Computed values

OFR2 predicts that CsRb2Au3As2 (R-3m, rhombohedral) has a calculated VBM–CBM gap of 1.37 eV.

PBEsol+DMFT gives Hf4Ni (I4/mmm, tetragonal) a calculated VBM–CBM gap of 0.00 eV.